Computed values

Formula	Space group	Case	Functional	Remark	net magnetic moment μ [Bohr magnetons per atom]
Mn2PtAl3	Pmmm	spins up-up-down-down	HISS	doubtful: it relaxed to a cell whose proportions differ from the given one's by over 8%	0.00
tetragonal Nb$_{2}$MnPd$_{9}$	P4/mmm	-	r2SCAN+rVV10	-	0.43
orthorhombic MnFe$_{5}$PtNi	Amm2	-	GAM	-	2.44
Sc2MnNi3	Cmmm	+1.6% uniaxial strain along [001]	MGGAC	-	0.83
tetragonal Fe$_{4}$Pd$_{4}$Pt$_{5}$	I4/m	-	r2SCAN meta-GGA	-	1.28
tetragonal NiZrGeAs	P4/nmm	pressure: 2 GPa	DFT-LDA	-	0.00
monoclinic Mn$_{3}$AsCl$_{2}$Br	Pm	-1.5% (010) biaxial strain, out-of-plane dimension fixed	HSE06 hybrid DFT	-	2.14
rhombohedral Ti$_{3}$VS$_{6}$	R-3	-	DFT (PBEsol)	-	0.18
hexagonal NaFeH$_{3}$	P6$_{3}$/mmc	spiral magnetic structure, 90° turn angle	AM05	-	0.00
hexagonal MnNi$_{6}$Ga	P-6m2	-	DFT (PBEsol)	-	0.63
orthorhombic FeCo$_{3}$Ni$_{2}$	Amm2	-	DFT (PBEsol)	-	1.40
monoclinic MnRuSi	Cm	using the MnFeSi cell parameters	DFT (PBEsol)	-	0.00